Simulation summary

| compound | space group | case | functional | remark | result |
|---|---|---|---|---|---|
| Al2CoCu3Hf2 | No. 156 | neutral vacancy on the copper sublattice (next to 3 Al, 1 Co, 3 Cu and 4 Hf), cell size N_atoms = 32 | HSE | - | density of states within about 0.4 eV of the Fermi level 0.418 states/eV per atom |
| Al2Mo3W3 | No. 155 | (10-10) facet, t_film = 10.1 Å | HISS | doubtful: it includes the strain energy of another functional's geometry | surface energy 3.4 J/m2 |
| F4PdSr | No. 140 | potassium substitutional on strontium, 1 out of 4 | r²SCAN | - | substitution energy 4.9 eV |
| AgAuCa4N2 | No. 38 | (010) facet, t_film = 7.0 Å | r²SCAN | - | surface energy 1.2 J/m2 |
| Y3Au2Ga | P4/mmm | (110) surface, 5.0 Å film | GGA-PBEsol | - | density of states within about 0.2 eV of the Fermi level 1.339 states/eV per atom |
| GeN2Sr | No. 14 | - | PET-MAD-S 1.6 (machine-learned potential) | - | lowest optical phonon at the zone centre (negative if imaginary) 80.08 cm⁻¹ |
| As2La4STe | No. 74 | - | r²SCAN | - | lattice constant a 8.735 Å; lattice constant b 8.820 Å; lattice constant c 12.41 Å; density 6.008 g/cm³; mean distance to the nearest neighbour 3.052 Å; shortest distance between two atoms 3.000 Å |
| Bi2S3Sb2Te3 | - | neutral vacancy on the bismuth sublattice in a sheet, cell size N_atoms = 20 | r2SCAN+rVV10 | doubtful | work function 5.5 eV |